{"compound": "4H-carborundum", "system": "aluminum replacing silicon next to boron replacing carbon, 4H polytype, charge -1, spin 1/2, on the hexagonal site of Si and the quasi-cubic site of C, about Cs symmetry, nucleus: C with 4 Si at 1.88 to 1.90 Å, 2.99 Å from the atom with the most spin", "method": "DD-PBE0 on HSE06 geometries", "carbon-13 contact hyperfine coupling [MHz]": 13.6, "dipolar ¹³C hyperfine coupling constant T (A∥ = a_iso + 2T) [MHz]": 4.02, "Voronoi atomic spin population ρ [electrons]": 0.038}
{"compound": "carbon (C)", "space_group": "Fd-3m, #227", "system": "aluminum on a lattice site next to a native carbon interstitial, charge 0, spin 1/2, about C1 symmetry, nucleus: C with 4 C at 1.42 to 1.57 Å and 1 Al at 2.24 Å, 2.2 Å from the atom with the most spin", "method": "r2SCAN on HSE06 geometries", "remark": "in a test radical the isotropic part was over 25% off the all-electron value", "carbon-13 contact hyperfine coupling [MHz]": 59.5, "dipolar ¹³C hyperfine coupling constant T (A∥ = a_iso + 2T) [MHz]": 4.84}